We ran r2SCAN on the Σ25 (710)[001] symmetric tilt grain boundary in rock-salt TiN and found that its shortest N-N distance is 2.84 Å, its shortest N-Ti distance is 1.92 Å and its shortest Ti-Ti distance is 2.80 Å.